First-principles data

| crystal | space group | theory | remark | bulk modulus [GPa] |
|---|---|---|---|---|
| SnThK2S4 | P2/m | DFT (PBEsol) | - | 40 |
| Tl4CdSb4S | R3m | DFT (PBEsol) | - | 38 |
| VS | P-6m2 | DFT (r2SCAN) | - | 177 |
| GaCu6Hf | P4/mmm | PET-OMat-S (machine-learned potential) | - | 125 |
| NiRuMo2 | Pmm2 | MACE-MPA-0 (machine-learned potential) | - | 239 |
| Zn2HgBe3Te6 | P3m1 | DFT (PBEsol) | - | 52 |
| RaLi2GeSe4 | I-42m | PET-MAD-S 1.6 (machine-learned potential) | - | 40 |
| In2ZnSiO6 | R-3 | DFT (PBEsol) | - | 163 |
| ZnNaAsO4 | I-4 | DFT (PBEsol) | - | 50 |
| Pd4Sc3Y | P4/mmm | SevenNet-0 (machine-learned potential) | - | 103 |
| InHfTaC | P-6m2 | DFT (PBEsol) | - | 168 |
| Mn5SbTe2 | I4/mmm | r2SCAN+rVV10 | doubtful: it relaxed to a cell whose proportions differ from the given one's by over 8% | 18 |
| CuTiSiP | P4/nmm | PET-OMAD-S (machine-learned potential) | - | 138 |
| BiIn2Ni4Ti4Sb | I-4 | PET-OMat-S (machine-learned potential) | - | 114 |
| CoPt5Cu6 | P-62m | EAM (force field) | - | 185 |
| NbAu3Se4 | P-43m | hybrid DFT (HSE06) | - | 32 |
| Ga2SrP2 | R-3m | DFT (PBEsol) | - | 65 |
| PbSn5Si4Ge2 | P1 | MACE-MPA-0 (machine-learned potential) | - | 52 |
| ZnYAsS | R-3m | PET-OMAD-S+D3(BJ) (machine-learned potential) | - | 76 |
| ZnCuSrBa | R3m | SevenNet-l3i5 (machine-learned potential) | - | 9 |
| CaRu2Zn2B | P4/mmm | hybrid DFT (HSE06) | - | 115 |
| K2TeO3 | Cc | MACE-MPA-0 (machine-learned potential) | - | 20 |
| SnCu2S3 | Cmc21 | DFT (PBEsol) | - | 78 |
| Bi5Ti2S12 | C2/m | MACE-MPA-0 (machine-learned potential) | - | 47 |